First-principles data

HISS gives a nearest-neighbor Li$_\text{Zn}$–V$_\text{In}$ pair in InGaZnO$_{4}$ in P2/m (with its cations ordered, on the In site with 6 O neighbours at a mean 2.19 Å, net spin 2 μB at charge -2 and 1 μB at charge -3) (remark: one charge is never the lowest (negative U); the pair isn't bound at some charges; such values missed their lab check) an energy released on relaxing charge state -2 from the equilibrium geometry of charge state -3 to its own of 1.27 eV, a Huang–Rhys factor in charge state -2, starting from the geometry of charge state -3 of 40, a ħω_eff, charge state q = -2, along the -2/-3 configuration coordinate of 28 meV, an energy released on relaxing charge state -3 from the equilibrium geometry of charge state -2 to its own of 1.38 eV, a Huang–Rhys factor in charge state -3, starting from the geometry of charge state -2 of 38 and a ħω_eff, charge state q = -3, along the -2/-3 configuration coordinate of 33 meV.